DFT results

According to PBEsol, ScCd2NbO6 (P4/mmm, #123) has a formation enthalpy of -2.1 eV/atom.
At the PBEsol level, CuAu-I AlGaAs2 shows a formation enthalpy of -0.4 eV/atom.
According to r²SCAN, TaNbC2 (P4/mmm, #123) has a formation enthalpy of -0.7 eV/atom.
At the PBEsol level, Fe2Ni (Fm-3m, #225) shows a formation enthalpy of 0.6 eV/atom.